DFT results

[DFT-r2SCAN] Na2HfI6, neutral Na vacancy in a sheet, 36-atom cell: thickness excluding van der Waals radii = 3.378 Å, average nearest-neighbor outward relaxation at the defect site = -0.065 Å, max. displacement of host atoms = 0.073 Å